Calculated properties

AlN(10-10), with one NH2 on each top Al and one H on each top N, after replacing 4.3 NH2 per nm² by F, reaction NH2(surface) + HF(g) → F(surface) + NH3(g), 0.93 nm² cell by RPBE//r2SCAN+rVV10 (remark: not checked against measurements) => mean energy of reaction for building up this coverage from zero -1.46 eV, average reaction energy from 2.2 per nm² to this coverage -1.35 eV
NH2 on Ru/Si-terminated RuSi(110) (CsCl prototype) by optB88-vdW//rev-vdW-DF2 (remark: the same calculation in rev-vdW-DF2 missed its lab check) => ΔE_form (ref. NH3(g) and H2(g)) -0.36 eV